According to HSE, AsGeNSr2 (P21/m) has a calculated smallest direct gap of 1.173 eV.

According to HSE, the (11-20) surface of LuBiO3 (R3c) (8.8 Å film) has a calculated smallest direct gap of 3.711 eV.

According to HSE, the (11-20) Al3InSb4 surface (R3m) (film 11.1 angstroms in thickness) has a calculated smallest direct gap of 1.474 eV.

According to N12-SX, the (100) surface of Hg3ZnSe4 (I-42m) (15.0 Å film) has a calculated smallest direct gap of 1.171 eV.